Calculated properties

monoclinic caustic soda, V_O⁰ center, 24-atom cell
functional: HSE06@PBE
theoretical widest gap near the Fermi level: 4.873 eV
theoretical gap between filled and empty levels: 4.873 eV

Zn3CdSn2O8 (space group Pm)
functional: MACE-MPA-0 (machine-learned potential)
remark: doubtful: the cell and its end members may not have kept one structure
energy of mixing from Cd2SnO4 and Zn2SnO4 in the Pbam structure: 33.95 meV/atom